1. Sn at the Σ7 (0001) twist grain boundary in hcp Ru, substituting for Ru 1.1 Å from the boundary plane, one solute atom per 1.33 nm²: DFT (r2SCAN) (remark: this method missed its lab check) segregation energy from a substitutional site in bulk Ru (negative if bound) -0.64 eV
2. S at the coincidence interface of Ru(0001) with O-terminated α-quartz SiO2(0001), substituting on the most compressed Ru site, one solute atom per 0.82 nm², matched at 13:4 surface cells, rotated by 13.9°, SiO2 strained by -0.9% and -0.9%: DFT (r2SCAN) (remark: not checked against measurements; an idealized interface, with no sites tried inside the SiO2) segregation energy from a substitutional site in bulk Ru (negative if bound) -1.31 eV